{"compound": "ordered Li₂S₀.₅Se₀.₅ (112̄0) surface", "space_group": "R3̄m", "system": "4.2 Å film", "method": "LDA", "calculated smallest direct gap [eV]": 3.213}
{"compound": "A15 Ti3Hg", "space_group": "Pm-3n", "system": "neutral Hg vacancy, 32-atom cell", "method": "PBE", "mean outward shift of the defect site's first shell of neighbours [Å]": -0.018, "largest shift of a host atom [Å]": 0.019}
{"compound": "Ba₄In₂S₅Te₂ (100) surface", "space_group": "P4/mbm", "system": "4.2 Å film", "method": "PBE", "mean distance to the nearest neighbour [Å]": 2.753, "distance between the film's outermost nuclei [Å]": 2.714, "shortest distance between two atoms [Å]": 2.459}
{"compound": "ordered PbS₀.₅Se₀.₅", "space_group": "Pm", "system": "substitutional As impurity at the Se site, 25% As", "method": "PBE", "remark": "doubtful", "net spin moment of the cell [μB]": 0.368, "largest spin moment on one atom [μB]": 0.070}